Crystal  Space group  System  Method  Result
Zr2As  I4/mmm  -  r2SCAN  total magnetic moment per atom 0.00 μB per atom
hexagonal (2H) AlN of thickness 10 µm and dopant concentration 5·10¹⁶ cm⁻³  -  -  VASP (PBE)  BV 2020 V; log10 tunneling leakage at breakdown -3.26 A/cm²; field at which the electron impact ionization coefficient reaches 10⁴ cm⁻¹ 5.63 MV/cm; hole impact ionization threshold energy 5.59 eV
W2CO2  P-6m2  -  r2SCAN  D<sub>calc</sub> 12.05 g/cm3; energy above the convex hull of competing phases 33 meV atom⁻¹; cohesive energy E<sub>c</sub> 7.15 eV/atom; electronic DOS g(E<sub>F</sub>) 0.08 per eV per atom
W3B  Cmcm  no spin  r2SCAN  D<sub>calc</sub> 17.69 g/cm3; electronic DOS g(E<sub>F</sub>) 0.398 per eV per atom